First-principles data

compound; symmetry; system; functional; remark; absolute Seebeck coefficient S(T = 900 K) at doping level N = 1e+18 cm⁻³ [μV K⁻¹]; absolute Seebeck coefficient S(T = 900 K) at doping level N = 1e+19 cm⁻³ [μV K⁻¹]; absolute Seebeck coefficient S(T = 900 K) at doping level N = 1e+20 cm⁻³ [μV K⁻¹]; absolute Seebeck coefficient S(T = 900 K) at doping level N = 1e+21 cm⁻³ [μV K⁻¹]
NdZnSbO; P4/nmm; hole carriers; r²SCAN + SOC; The undoped crystal's own electrons and holes change the coefficient by 10 μV/K or more up to 10¹⁸ per cm³ at 300 K, up to 10¹⁹ at 600 K and up to 10²⁰ at 900 K, and the second set's often at heavier doping and lower temperature too. Those values, of which some even have their sign reversed, hang on the gap, and on giving electrons and holes the same relaxation time. r2SCAN usually makes a gap too narrow. In the DFT code and without spin-orbit coupling, HSE06 gives these bands a gap of 0.83 eV; -36; 76; 247; 107